[r²SCAN] TiMoCu2 in P-6m2 (remark: doubtful): average Fermi velocity = 3.105 10⁵ m/s
[GGA-PBEsol] ZrS in P4/nmm, shear strain of +6.75% between the [100] and [001] directions (remark: doubtful): average Fermi velocity = 5.078 10⁵ m/s
[r²SCAN] Ag in Fm-3m, +0.75% biaxial strain in the (001) plane: average Fermi velocity = 14.67 10⁵ m/s, direction-averaged Drude plasma frequency = 9.329 eV, bare in-plane plasma frequency ωp,ab = 9.330 eV, Drude ħω_p (c-axis component) = 9.327 eV, (ρλ)_avg over directions = 8.486 10⁻¹⁶ Ω m², bulk resistivity × MFP, basal plane = 8.475 10⁻¹⁶ Ω m² [lab value: unstrained Ag (Fm-3m): plasma energy 9.1 eV (300 K, infrared Drude fit), plasma energy 8.88 eV (Drude fit to reflectance)]
[r2SCAN+D3(BJ)-ATM] D022 VAl3, uniaxially strained by +4.5% along [110], zero transverse strain: average Fermi velocity = 2.179 10⁵ m/s, ΔE vs. the undeformed cell = 26.38 meV atom⁻¹, σ (uniaxial, tension positive) = 12.29 GPa
[optB88-vdW] LaAlSi in P-6m2, using the SrAlSi cell parameters: average Fermi velocity = 4.109 10⁵ m/s
[GGA-PBE] hcp Mg in P63/mmc, under biaxial strain of +3% in the (10-10) plane (remark: doubtful): average Fermi velocity = 9.870 10⁵ m/s, ΔE vs. the undeformed cell = 4.476 meV atom⁻¹
[r²SCAN] AuCu3-type YIn3 in Pm-3m, under biaxial strain of -3% in the (001) plane (remark: doubtful): average Fermi velocity = 6.981 10⁵ m/s
[r²SCAN] TiNbMoAl in F-43m: average Fermi velocity = 2.172 10⁵ m/s, shear modulus (VRH average) = 56.82 GPa, E_VRH = 153.7 GPa, elastic stiffness constant C11 = 222.1 GPa, elastic stiffness constant C12 = 149.1 GPa, elastic stiffness constant C44 = 76.47 GPa
[r²SCAN] NiAgIr2 in P4/mmm (remark: doubtful): average Fermi velocity = 3.120 10⁵ m/s
[GGA-PBE] TiAl3 in P4/mmm, on the lattice of CoAl3 (remark: doubtful): average Fermi velocity = 3.710 10⁵ m/s
[GGA-PBE] B2 CoAl in Pm-3m (remark: doubtful): average Fermi velocity = 2.779 10⁵ m/s
[r²SCAN] Ag2Cd in R-3m (remark: doubtful): average Fermi velocity = 12.07 10⁵ m/s
[revTPSS] hcp La in P63/mmc, under biaxial strain of -0.75% in the (10-10) plane (remark: doubtful): average Fermi velocity = 2.977 10⁵ m/s
[GGA-PBEsol] B2 WMo in Pm-3m (remark: doubtful): average Fermi velocity = 5.948 10⁵ m/s
[DFT-LDA] Ni3Si in Pm-3m, uniaxial strain ∥ [110]: -1.6%: average Fermi velocity = 1.711 10⁵ m/s
[GGA-PBE] Ir3Rh in P-6m2 (remark: doubtful): average Fermi velocity = 4.648 10⁵ m/s
[DFT-LDA] Pt2CuAl in I-4m2 (remark: doubtful): average Fermi velocity = 6.776 10⁵ m/s
[r2SCAN+rVV10] TiSe in P-6m2: average Fermi velocity = 2.448 10⁵ m/s
[GGA-PBEsol] InCuO2 in R-3m, using the LaCuO2 cell parameters: average Fermi velocity = 1.778 10⁵ m/s
[DFT-LDA] CsCl-type MgPd in Pm-3m, -1% biaxial strain in the (001) plane (remark: doubtful): average Fermi velocity = 6.283 10⁵ m/s
[BLYP] LiPt in P-6m2: average Fermi velocity = 8.424 10⁵ m/s, direction-averaged Drude plasma frequency = 6.672 eV, bare in-plane plasma frequency ωp,ab = 7.876 eV, Drude ħω_p (c-axis component) = 3.082 eV, (ρλ)_avg over directions = 9.868 10⁻¹⁶ Ω m², bulk resistivity × MFP, basal plane = 7.179 10⁻¹⁶ Ω m²
[GGA-PBEsol] beta-AlPt (remark: doubtful): average Fermi velocity = 10.08 10⁵ m/s
[GGA-PBEsol] TaAl in Pm-3m (remark: doubtful): average Fermi velocity = 4.168 10⁵ m/s
[DFT-LDA] Ag3In in Pmm2 (remark: doubtful): average Fermi velocity = 10.54 10⁵ m/s
[optB88-vdW] WNb in Pm-3m (remark: doubtful): average Fermi velocity = 8.601 10⁵ m/s
[r²SCAN] Heusler TiRu2Al in Fm-3m, using the WRu2Al cell parameters: average Fermi velocity = 3.401 10⁵ m/s
[WC] LiIr in P-6m2 (remark: doubtful): average Fermi velocity = 4.926 10⁵ m/s
[GGA-PBEsol] CuIr in P-6m2 (remark: doubtful): average Fermi velocity = 3.004 10⁵ m/s
[GGA-PBEsol] Ag2Sn in R-3m (remark: doubtful): average Fermi velocity = 11.18 10⁵ m/s
[r²SCAN] L12 NaPb3 (remark: doubtful): average Fermi velocity = 6.359 10⁵ m/s
[GGA-PBE] ZrN in P63/mmc (remark: doubtful): average Fermi velocity = 4.580 10⁵ m/s
[GGA-PBE] CsCl-type PdCa in Pm-3m (remark: doubtful): average Fermi velocity = 4.822 10⁵ m/s